We ran PBE+rVV10L on a free-standing 2D crystal of Ti2S3Se (Cm) (1L) and found that its electron affinity is 5.9 eV. We ran PBE on CoCu(11-20) surface (P-6m2) (5.0 Å thick film) and found that its magnetic moment per atom is 0.9 Bohr magnetons per atom.